First-principles data

When MnTi2Te6 (space group C2/m) is calculated with r2SCAN + spin-orbit coupling, the magnetic anisotropy constant K is 0.33 MJ/m³, the magnetic anisotropy energy (MAE) is 0.51 meV per magnetic atom and the spin magnetization μ₀M is 0.16 T.
When Fe(H$_{2}$PO$_{4}$)$_{3}$ (space group R$\bar{3}$c) is calculated with r2SCAN + spin-orbit coupling, the magnetic anisotropy constant K is -0.039 MJ/m³ and the magnetic anisotropy energy (MAE) is -0.066 meV per magnetic atom.